{"formula": "MgThIBr5", "sg": "Cm", "xc": "r2SCAN+D3(BJ)", "mean separation ⟨d⟩ between iodine and its 2 closest neighbors [angstrom]": 3.003, "mean separation ⟨d⟩ between bromine and its 2 closest neighbors [angstrom]": 2.774}
{"formula": "CaThI6", "sg": "C2/m", "xc": "r2SCAN+D3(BJ)", "mean separation ⟨d⟩ between iodine and its 2 closest neighbors [angstrom]": 3.096}